compound; space group; system; theory; result
Fe₃LaBa₂O₉; P4/mmm; (110) surface plane; r²SCAN; surface formation energy 0.99 J/m2
TlCuSe2; I-42d; -; GGA-PBEsol; magnetization M 0.00 μ_B/atom
Ag₅La₄Ba; P4/mmm; -; revTPSS; "mass per unit volume 7.33 g/cm^3; density of states at the Fermi level 1.03 per eV per atom"
ordered Mg₀.₂₅Cd₀.₇₅Te; Amm2; -; r2SCAN+rVV10; bulk modulus B_0 42 GPa
Sb₃O₄F; P2₁/c; -; r²SCAN; "shear modulus 17 GPa; Young modulus 42 GPa"
Ba₂P₇I; P2₁/m; -; HSE; calculated minimum direct band gap 2.65 eV
V₆O₅F₁₉; Cm; -; r2SCAN+U+rVV10; "shear modulus 25 GPa; Young modulus 59 GPa"
Al₂BeSiN₄; I-42m; -; r2SCAN+rVV10; E_f -1.52 eV atom⁻¹
Ru₂Y₅O₁₂; C2/m; -; r²SCAN; E_f -3.01 eV atom⁻¹
Ca6Si6O17(OH)2; P-1; -; r²SCAN; cell volume per atom 13.4 A^3/atom
InZn₂LiSe₄; I-42m; -; r2SCAN+rVV10; magnetization M 0.00 μ_B/atom
Au₇K₂Cs; Amm2; -; r²SCAN; E_f -0.31 eV atom⁻¹